Calculated properties

DFT (r2SCAN) gives cubic GaHf4S8 in F-43m an ε_1 at 633 nm of 3.2 and an Im(ε) at 633 nm of 1.5.
DFT (r2SCAN) gives tetragonal GaOSc2Zr in P4/mmm an ε_1 at 633 nm of 3.0 and an Im(ε) at 633 nm of 25.
DFT (r2SCAN) gives orthorhombic B2HfTa in Amm2 an ε_1 at 633 nm of 7.1 and an Im(ε) at 633 nm of 18.
DFT (r2SCAN) gives tetragonal Ta4Zn5 in I4/mmm an ε_1 at 633 nm of 5.9 and an Im(ε) at 633 nm of 18.
DFT (r2SCAN) predicts that tetragonal CoRh4V4 in I4/mmm has an ε_1 at 633 nm of 1.3 and an Im(ε) at 633 nm of 46.
DFT (r2SCAN) predicts that orthorhombic IrPt2Zn4 in Cmmm has an ε_1 at 633 nm of -10 and an Im(ε) at 633 nm of 22.
DFT (r2SCAN) gives Mg6Ir5Cu in Cmmm an ε_1 at 633 nm of -11 and an Im(ε) at 633 nm of 15.
DFT (r2SCAN) gives ZrPd8Al2 in Immm an ε_1 at 633 nm of 0.39 and an Im(ε) at 633 nm of 24.
DFT (r2SCAN) gives orthorhombic Cu5Mg6Pt in Cmmm an ε_1 at 633 nm of -19 and an Im(ε) at 633 nm of 15.
DFT (r2SCAN) gives Mg2NiIn in P4/mmm an ε_1 at 633 nm of -14 and an Im(ε) at 633 nm of 19.
DFT (r2SCAN) gives monoclinic Si4Sr3Zn2 in C2/m an ε_1 at 633 nm of 11 and an Im(ε) at 633 nm of 12.
DFT (r2SCAN) gives orthorhombic Ir3TaTi2 in Pmma an ε_1 at 633 nm of 6.0 and an Im(ε) at 633 nm of 28.
r2SCAN+rVV10 predicts that monoclinic GeLa4Sb2Te in P2/m has an ε_1 at 633 nm of 7.2 and an Im(ε) at 633 nm of 8.8.
DFT (r2SCAN) predicts that orthorhombic Mg2Rh3Zn in Cmmm has an ε_1 at 633 nm of -4.2 and an Im(ε) at 633 nm of 10.
DFT (r2SCAN) predicts that UPd2Ge2 in I4/mmm has an ε_1 at 633 nm of 0.15 and an Im(ε) at 633 nm of 14.
DFT (r2SCAN) predicts that orthorhombic GaMgSn2 in Cmmm has an ε_1 at 633 nm of -34 and an Im(ε) at 633 nm of 18.
r2SCAN+rVV10 predicts that monoclinic SbSe in C2/m has an ε_1 at 633 nm of 13 and an Im(ε) at 633 nm of 12.
DFT (r2SCAN) gives cubic IrLaRhY in F-43m an ε_1 at 633 nm of -1.6 and an Im(ε) at 633 nm of 15.
DFT (r2SCAN) gives cubic CdCuLuPd in F-43m an ε_1 at 633 nm of -11 and an Im(ε) at 633 nm of 3.3.
r2SCAN+rVV10 predicts that rhombohedral Se8SrZr4 in R-3m has an ε_1 at 633 nm of 9.3 and an Im(ε) at 633 nm of 5.3.
DFT (r2SCAN) predicts that rhombohedral Ru4ScZr3 in R-3m has an ε_1 at 633 nm of 2.8 and an Im(ε) at 633 nm of 23.
DFT (r2SCAN) gives tetragonal Ca4SrZn5 in P4/mmm an ε_1 at 633 nm of -2.6 and an Im(ε) at 633 nm of 9.8.
DFT (r2SCAN) predicts that cubic AlNiScZn in F-43m has an ε_1 at 633 nm of -2.5 and an Im(ε) at 633 nm of 15.
DFT (r2SCAN) predicts that rhombohedral FeNi3 in R-3m has an ε_1 at 633 nm of -9.5 and an Im(ε) at 633 nm of 23.
DFT (r2SCAN) predicts that orthorhombic MoTi3Zn2 in Cmmm has an ε_1 at 633 nm of 5.4 and an Im(ε) at 633 nm of 25.
DFT (r2SCAN) predicts that tetragonal Ni4Pt4V in I4/mmm has an ε_1 at 633 nm of -15 and an Im(ε) at 633 nm of 37.
DFT (r2SCAN) gives hexagonal CuLuSi in P6_3/mmc an ε_1 at 633 nm of -10 and an Im(ε) at 633 nm of 21.
r2SCAN+rVV10 gives tetragonal BaBi2Cu in P4/nmm an ε_1 at 633 nm of 2.5 and an Im(ε) at 633 nm of 3.6.
DFT (r2SCAN) predicts that La2Zn6Si3 in P-62m has an ε_1 at 633 nm of 13 and an Im(ε) at 633 nm of 34.
DFT (r2SCAN) gives WFe4Pd in F-43m an ε_1 at 633 nm of -1.8 and an Im(ε) at 633 nm of 29.
DFT (r2SCAN) gives Rh2SbAs in Pmn21 an ε_1 at 633 nm of 7.9 and an Im(ε) at 633 nm of 22.
DFT (r2SCAN) predicts that hexagonal AlLaSn in P-6m2 has an ε_1 at 633 nm of -1.8 and an Im(ε) at 633 nm of 14.